Computed values

| compound | space group | functional | heat of formation [eV/atom] |
|---|---|---|---|
| GeBiSb₃Te₇ | P3m1 | DFT-LDA | -0.13 |